| Crystal | Space group | Functional | Energy separation between the highest and second-highest valence bands at the VBM k-point [eV] | Minimum VB1–VB2 splitting over states near the VBM [eV] |
|---|---|---|---|---|
| Ti₂TaO₆Br | Cmcm | r²SCAN+rVV10 | 0.39 | 0.00 |
| SiS₂OF₆ | P1 | r²SCAN+D4 | 0.85 | 0.71 |